Computed values

[binary-encounter-Bethe (BEB) theory on G0W0 levels//ωB97X-D3(BJ)] gaseous MoF4, name: molybdenum tetrafluoride (remark: not checked against measurements): peak total electron-impact ionization cross section = 9.13 Å², electron energy at the peak of the ionization cross section = 112 eV
[binary-encounter-Bethe (BEB) theory on Hartree-Fock orbitals with an ωB97M-V threshold] gaseous SnH2(OMe2), name: (dimethyl ether)dihydridotin (remark: this method missed its lab check): peak total electron-impact ionization cross section = 12.4 Å²
[binary-encounter-Bethe (BEB) theory on G0W0 levels//ωB97X-D3(BJ)] gaseous SnFI3, name: fluorotriiodotin (remark: this method missed its lab check): peak total electron-impact ionization cross section = 20.0 Å²
[binary-encounter-Bethe (BEB) theory on G0W0 levels//ωB97X-D3(BJ)] gaseous NbS, name: niobium monosulfide (remark: not checked against measurements): peak total electron-impact ionization cross section = 11.6 Å², electron energy at the peak of the ionization cross section = 54 eV
[binary-encounter-Bethe (BEB) theory on Hartree-Fock orbitals with an ωB97M-V threshold] gaseous SiMe2Ph, name: dimethyl(phenyl)silicon (remark: this method missed its lab check): peak total electron-impact ionization cross section = 21.7 Å²
[binary-encounter-Bethe (BEB) theory on Hartree-Fock orbitals with an ωB97M-V threshold] gaseous AlH2(NiPr2), name: (diisopropylamido)dihydridoaluminium (remark: this method missed its lab check): peak total electron-impact ionization cross section = 21.6 Å²
[binary-encounter-Bethe (BEB) theory on G0W0 levels//ωB97X-D3(BJ)] gaseous Ir(C5Me5)(C2H4), name: (ethylene)(pentamethylcyclopentadienyl)iridium (remark: not checked against measurements): peak total electron-impact ionization cross section = 42.2 Å², electron energy at the peak of the ionization cross section = 69 eV
[binary-encounter-Bethe (BEB) theory on G0W0 levels//ωB97X-D3(BJ)] gaseous C2H3, name: vinyl radical (remark: this method missed its lab check): peak total electron-impact ionization cross section = 5.19 Å²
[binary-encounter-Bethe (BEB) theory on G0W0 levels//ωB97X-D3(BJ)] gaseous Ni(vtms)(CO)3, name: tricarbonyl(vinyltrimethylsilane)nickel (remark: not checked against measurements): peak total electron-impact ionization cross section = 30.8 Å², electron energy at the peak of the ionization cross section = 84 eV
[binary-encounter-Bethe (BEB) theory on G0W0 levels//ωB97X-D3(BJ)] gaseous MoO(OMe), name: methoxooxomolybdenum (remark: not checked against measurements): peak total electron-impact ionization cross section = 11.8 Å², electron energy at the peak of the ionization cross section = 80 eV
[binary-encounter-Bethe (BEB) theory on G0W0 levels//ωB97X-D3(BJ)] gaseous SnMe(NH2), name: amido(methyl)tin (remark: this method missed its lab check): peak total electron-impact ionization cross section = 10.9 Å²
[binary-encounter-Bethe (BEB) theory on G0W0 levels//ωB97X-D3(BJ)] gaseous InCl3(PH3), name: trichloro(phosphine)indium (remark: this method missed its lab check): peak total electron-impact ionization cross section = 19.0 Å²